Calculated properties

Crystal; Symmetry; Case; Theory; Remark; Result
the aqueous cleavage of the Si-O bond of Si(OH)2F-OSi(OH)3 (a cluster model of SiO2) by F⁻; -; 6 further explicit waters, etchant at 1 mol/L, associative path; ωB97M-V/C-PCM//B3LYP-D4; this method missed its lab check; "Gibbs energy of the reactant complex relative to the separated reactants (25 °C) -17.6 kJ/mol; Gibbs energy of the first transition state relative to the separated reactants (Si-F forms, 25 °C) 5.9 kJ/mol; Gibbs energy of the intermediate relative to the separated reactants (adduct, 25 °C) -23.1 kJ/mol; Gibbs energy of the second transition state relative to the separated reactants (Si-O breaks, 25 °C) 36.2 kJ/mol; Gibbs energy of the product complex relative to the separated reactants (25 °C) -4.0 kJ/mol"
α-cristobalite SiO2(101) with 4.9 single silanols per nm²; -; "O atom (in C4H10AlO3; bonded to 2 O) of the adsorbed product of the step O-AlEt2* + O3 → O-AlEt(CH2CH2-OOOH)* (earlier: AlEt3 monomer binds at O-H and loses Et as C2H6), coverage 0.61 per nm²"; PBEsol ΔSCF on r²SCAN+rVV10 geometries; "its lab check passed, but had no case like this; the product may have lower forms; less sure, as electrons probably drifted into a level that the hole pulls down"; "core-level O 1s binding energy (from the vacuum level of the adsorbate-free surface, calibrated to one measured line) 540.01 eV; core-level O 1s binding-energy shift (relative to the substrate's own line) 2.07 eV"
the reaction SiH2I* → SiH2* + I* on Sc/Si-terminated ScSi(010) (axes c < a < b); -; -; harmonic transition-state theory on rev-vdW-DF2; this method missed its lab check on barriers; log10 of the backward rate constant in s⁻¹ (300 °C, per site at unit coverages) 5.1
antipolar orthorhombic (Pbca) Hf0.5Zr0.5O2 with Be on 3.12% of the cation sites and compensating vacancies on 1.56% of the O sites; -; clamped to the polar phase's (001) plane at +2% biaxial strain, in its own lowest orientation, one quasi-random Zr16Hf15BeO63 cell; r²SCAN+rVV10; -; "volume per cation site 33.92 Å³; mean in-plane stress (positive if tensile) 6.1 GPa"
surface decomposition of MoO2Br* to MoOBr* + O* on the Si termination of Mo5Si3(110); -; -; harmonic transition-state theory on r²SCAN+rVV10//rev-vdW-DF2; "the same calculation in rev-vdW-DF2 missed its lab check on barriers; the barrier may be far too high, as the top wasn't joined to the reactant; no saddle, as the path falls straight to the products"; "log10 of the forward rate constant in s⁻¹ (200 °C) 7.9; log10 of the forward rate constant in s⁻¹ (300 °C) 8.8; log10 of the forward rate constant in s⁻¹ (400 °C) 9.5; log10 of the backward rate constant in s⁻¹ (300 °C, per site at unit coverages) 5.0"
gaseous RuF2(NH2); -; name: amidodifluororuthenium; G0W0@ωB97X-D3(BJ)//ωB97X-D3(BJ); "not checked against measurements; a ground state's spin is unsure"; "binding energy of occupied level 13 (counted from the highest, with levels of like energy grouped) 18.2 eV; binding energy of occupied level 14 (counted from the highest, with levels of like energy grouped) 27.7 eV; binding energy of occupied level 15 (counted from the highest, with levels of like energy grouped) 34.9 eV"
amorphous gallium-zinc oxide (1:5 Ga:Zn); -; O atom (neighbours Zn at 1.84 Å (which has 4 O), Zn at 1.98 Å (4 O), Zn at 1.99 Å (4 O), Zn at 2.09 Å (4 O)), defect-free, melt-quenched sample 5; HSE06 ΔSCF on r²SCAN geometries; "not checked against measurements; a learned potential made the glass"; core-level O 1s binding-energy shift (relative to its element's mean in the defect-free film) -0.16 eV
bixbyite In2O3; Ia-3; Hf on In's site next to interstitial O, in its lowest form at each charge; DFT-HSE06; not checked against measurements; "transition level above the valence band top at a hydrostatic volume change of -1.5% (+1/-1) 2.073 eV; transition level above the valence band top at a hydrostatic volume change of +1.5% (+1/-1) 2.074 eV; transition level above the valence band top at -2% biaxial strain in the (001) plane in the most favourable orientation (+1/-1) 2.075 eV; transition level above the valence band top at +2% biaxial strain in the (001) plane in the most favourable orientation (+1/-1) 2.063 eV; transition level above the valence band top at -1% strain under uniaxial stress along [110] in the most favourable orientation (+1/-1) 2.064 eV; transition level above the valence band top at +1% strain under uniaxial stress along [110] in the most favourable orientation (+1/-1) 2.070 eV"
short-circuited metal-ferroelectric-metal capacitor with (001)-oriented Pca21 Hf0.5Zr0.5O2 and RuAl(110) electrodes; -; 8 cation planes thick, ordered alloy, CsCl-type RuAl strained to the film, abrupt single-domain model, polarization referenced to cubic fluorite, 1/2 H added per outermost cation at the top interface, P pointing toward the top interface; LDA on r²SCAN+rVV10 geometries; the same calculation in HSE06 missed its lab check; "electron barrier (interface that the polarization points away from) 1.33 eV; electron barrier (interface that the polarization points toward) 1.61 eV; hole barrier (interface that the polarization points away from) 2.66 eV; hole barrier (interface that the polarization points toward) 2.38 eV"
NiCl2* + H* → NiCl* + HCl* step on Si-terminated NiSi2(111) bearing a H precoverage of 7.8 atoms per nm²; -; lateral cell area: 1.15 nm²; RPBE//rev-vdW-DF2; "the layer rearranges into a higher form than its reference, and a lower one may exist; it may split as it lands"; activation barrier from the separately adsorbed reactants 1.04 eV
the reaction Al(C2H5)* → Al* + C2H5* on Al/Cu-terminated η2-CuAl(001) (axes b < c < a); -; -; rev-vdW-DF2; -; "Al-C distance in the transition state (breaking bond) 3.22 Å; magnitude of the transition state's imaginary frequency (rigid slab) 23 cm-1; net Bader charge on the adsorbate in the transition state -0.77 e; zero-point correction to the forward barrier -0.03 eV"
amorphous In-Ga-Zn-O (In:Ga:Zn = 2:3:1); -; Ga atom (bonded to 4 O at 1.80 to 1.90 Å), defect-free, melt-quenched sample 5; HSE06 on r²SCAN geometries; "such values missed their lab check; a learned potential made the glass"; quadrupole coupling C_Q of ⁷¹Ga -15.9 MHz
SiO2 on (001) silicon; -; "Si atom (bonded to 4 Si at 2.33 to 2.35 Å; 2.6 Å from the defect's centre; 6.4 Å into the Si from the other interface) at interstitial H (charge -1; 8.9 Å into the Si from the interface) in a stack"; DFT-HSE06; one small model of the interface; intrinsic-atomic-orbital (IAO) charge of Si (ground state) -0.01 e
Re; P63/mmc; freestanding 2.95-nm-thick (10-11)-oriented thin film, 28 atomic layers, both surfaces Re-terminated and cleaved 0.35 Å above the next layer, T = 300 K, transport along [11-2-3]; DFT-r2SCAN; not checked against measurements; "ballistic conductance per width (Fermi level shifted by -0.2 eV) 30.4 G₀/nm; ballistic conductance per width (Fermi level shifted by -0.1 eV) 29.0 G₀/nm; ballistic conductance per width (Fermi level shifted by +0.1 eV) 24.6 G₀/nm; ballistic conductance per width (Fermi level shifted by +0.2 eV) 25.4 G₀/nm"
amorphous In-Ga-Zn-O (In:Ga:Zn = 3:1:2); -; "O atom (bonded to 2 In and 2 Zn; 3.52 Å from the defect) at an O vacancy with one H 4.4 Å away (charge -1; as H on metal; the missing O was bonded to 3 In; the metals nearest to the vacant site are In at 1.5 Å, In at 2.2 Å, Ga at 2.5 Å, In at 2.7 Å and In at 3.5 Å)"; DFT-r2SCAN; "not checked against measurements; a learned potential made the glass; it may ionize in a larger cell; metals trap two of the electrons, and in HSE06 such forms are almost never as stable as charge +1; includes a lasting rearrangement of the glass; without the cell's charged background, about 0.2 eV higher per unit of positive charge; with the core hole its sign may differ"; "initial-state O 1s binding-energy shift (relative to its element's mean in the defect-free film) -0.06 eV; initial-state O 1s binding-energy shift (relative to the same atom without the defect) -0.03 eV"
otherwise uncovered (110) surface of AlSb; -; "reaction H2(g) + CH3* → H* + CH4(g) (exchange with a surface group; the molecule's H atom bonds to the surface group's C atom, and the rest of the molecule stays on the surface) at a surface Al atom, H on an adjacent Sb, 1.61 nm² surface cell"; r²SCAN+rVV10; -; "H-C distance at the transition state (a bond that the reaction forms) 1.47 Å; H-H distance at the transition state (a bond that the reaction breaks) 1.00 Å; Al-C distance at the transition state (a bond that the reaction breaks) 2.11 Å; lower bound on the transition state's imaginary frequency 1048 cm-1"